Calculated properties

HSE06 predicts that the Si_Zr-Ti_Zr associate in monoclinic ZrO2 (charge -1, spin 1/2, about C1 symmetry, nucleus: Ti with 7 O at 2.01 to 2.37 Å and 1 Si at 2.84 Å, part of the defect and with the most spin) (remark: not checked against measurements) has a ⁴⁷Ti quadrupolar coupling constant of -46.9 MHz and an asymmetry parameter of the electric-field-gradient (EFG) tensor of 0.46. DD-PBE0 on HSE06 geometries gives Be on Al's site next to Ti on Al's site in wurtzite AlN (P63mc) (charge -1, spin 1/2, about Cs symmetry, nucleus: Ti with 5 N at 1.91 to 2.74 Å, part of the defect and with the most spin) (remark: not checked against measurements) a ⁴⁷Ti quadrupolar coupling constant of 31.1 MHz. DD-PBE0 on HSE06 geometries predicts that Co on Ti's site in anatase TiO2 (I41/amd) (charge +1, spin 1, about Cs symmetry, nucleus: Ti with 6 O at 1.94 to 2.00 Å, 3.01 Å from the atom with the most spin) (remark: not checked against measurements; a lower, rearranged state exists) has a ⁴⁷Ti quadrupolar coupling constant of 7.25 MHz. DD-PBE0 on HSE06 geometries gives the P_Si-Ti_Si associate in beta-Si3N4 (charge -2, spin 1/2, about C1 symmetry, nucleus: Ti with 4 N at 1.93 to 1.99 Å, part of the defect and with the most spin) (remark: not checked against measurements) a ⁴⁷Ti quadrupolar coupling constant of -60.4 MHz.